Simulation summary

Compound; System; Theory; Remark; Result
[Mn(SO4)(H2O)5](aq); "octahedral, sextet, ligand bound by 1 sulfuryl O; ligand, in any protonation state: sulfate"; ωB97M-V/SMD//B3LYP-D4 with no outer waters; -; "Mn IAO atomic charge 1.46 e; intrinsic atomic orbital (IAO) charge of the SO4 ligand -1.70 e; mean q_IAO per H₂O ligand 0.05 e; IAO charge on the most positive H 0.434 e; unpaired spin population on the Mn atom 4.80"
protonic defect bonded to O at the (100) 180° domain wall of ferroelectric orthorhombic Hf0.5Zr0.5O2 (space group Pca2₁); with the tetragonal pattern kept and the polar layers in register, cations ordered in planes that alternate along c, charge +1, defect at (0.25, 0.75, 0.25) of the non-polar parent's cell, 3-fold O site, one defect per 51 Å² of wall, wall moving with oxygen staying in its cation tetrahedron; r2SCAN+rVV10; "not checked against measurements; the fixed cell favours places midway through a step; depends on the cell's width; a lower path may be missing; uncorrected for its images' field, which can attract the wall"; "activation energy for the domain wall to step through the defect (easier direction) 0.620 eV; Eb (wall step through the defect, harder direction) 0.656 eV; overall DW propagation barrier across the defect site (easier direction) 0.658 eV; highest overall energy barrier for domain-wall motion past the defect in the harder direction 0.668 eV"
amorphous Al2O3 surface with an OH density of 7.2 nm⁻²; "bis(ethylbenzene)molybdenum adsorbed on a full inhibitor layer of (dimethylamino)trimethylsilane (bound by SiMe3(NMe2) + H* → SiC3H9* + C2H7N; 2.7 per nm²), less one molecule per cell,, 1.11 nm² cell"; r2SCAN+rVV10; "not checked against measurements; crowded by its periodic images; one patch of a glass that a learned potential made; the slab has a lower form"; non-dissociative adsorption energy (negative if bound) -0.95 eV
gaseous RuF2(CO); name: carbonyldifluororuthenium; ωB97M-V//ωB97X-D3(BJ); the singlet is spin-contaminated, so the true gap may differ much; singlet energy relative to the triplet (without ZPE) 0.19 eV
polar orthorhombic (Pca21) Hf0.5Zr0.5O2 with Gd on 12.5% of the cation sites and compensating vacancies on 3.12% of the O sites; (001) film at 0% biaxial strain, one quasi-random Hf14Zr14Gd4O62 cell, single domain, axis 1 the long one and 3 along the polarization as counted from fluorite; DFT (PBEsol); not checked against measurements; "piezoelectric tensor element e33 -0.76 C m⁻²; piezoelectric tensor element e31 -0.06 C m⁻²; piezoelectric tensor element e32 -1.05 C m⁻²; piezoelectric tensor element e15 0.22 C m⁻²; piezoelectric tensor element e24 0.73 C m⁻²"
amorphous In-Ga oxide (In:Ga = 2:1); "Ga atom (bonded to 5 O; 2.59 Å from the defect) at an O vacancy (charge +2; the missing O was bonded to 1 In and 2 Ga; nearest metals Ga at 2.1 Å, In at 2.4 Å, Ga at 2.6 Å, In at 3.3 Å and In at 3.3 Å)"; r2SCAN meta-GGA; "not checked against measurements; a learned potential made the glass; without the cell's charged background, about 0.2 eV higher per unit of positive charge; with the core hole its sign may differ"; "initial-state ΔBE(Ga 1s) vs. the Ga mean in the defect-free film 0.11 eV; initial-state Ga 1s core-level binding energy shift relative to the same atom in the defect-free structure 0.06 eV"
chlorine substituting for oxygen in amorphous indium gallium oxide with In:Ga = 3:1; Fermi level at the conduction band minimum, against ½Cl2 and ½O2; DD-PBE0; "a learned potential made the glass; not checked against measurements; the sites that gave a value needn't be typical; some sites trap no further electrons; some of its traps are shallow in r2SCAN, and may ionise in a larger cell"; formation energy spread (1σ) over sites at charge -1 0.88 eV
free-standing HfO2 slab (parent phase: polar orthorhombic Pca21, orientation: (011), cation layers: 8); polar axis c, with 1 H2O taken up on each face and 1 × (H⁺ taken off on the positive face and H⁺ added on the negative face) per 37 Å² cell; r2SCAN+rVV10; not checked against measurements; "average bond length d_avg in cation layer 1 counted from the face on the positive side of the polarization 2.074 angstrom; average bond length d_avg in cation layer 2 counted from the face on the positive side of the polarization 2.126 angstrom; average bond length d_avg in cation layer 3 counted from the face on the positive side of the polarization 2.134 angstrom; average bond length d_avg in cation layer 4 counted from the face on the positive side of the polarization 2.132 angstrom; average bond length d_avg in cation layer 5 counted from the face on the positive side of the polarization 2.131 angstrom; average bond length d_avg in cation layer 6 counted from the face on the positive side of the polarization 2.129 angstrom"